Crystal; Space group; Theory; Debye temperature (elastic) [K]
Al3PAsSb; Cm, #8; SevenNet-0 (machine-learned potential); 324.2